SiO2 on Si(001) under 1.5% biaxial tension, Si atom (bonded to 1 H at 1.47 Å, 2 O at 1.62 to 1.75 Å and 1 Si at 2.32 Å; bonded to the added H; 0.2 Å into the Si from the interface) at interstitial H (charge +1; 0.4 Å into the amorphous SiO2 from the interface) in a stack / HSE06 ΔSCF (remark: atoms' shifts narrowly missed their lab check; one small model of the interface; includes a wider rearrangement of the stack; the frozen core made Si's shifts 12% too large in test molecules) / Si 2p core-level shift relative to the mean binding energy inside defect-free Si: 2.75 eV